At the r2SCAN level, triclinic antimony phosphide (SbP) (P-1, No. 2) shows a density of states within about 0.2 eV of the Fermi level of 0.170 states/eV per atom and a mean Fermi velocity of 10.01 10⁵ m/s.
At the HSEsol level, the (010) surface plane of orthorhombic iridium monoboride (IrB) (Pnma, No. 62) (film 7.7 angstroms in thickness) shows a density of states within about 0.4 eV of the Fermi level of 0.164 states/eV per atom.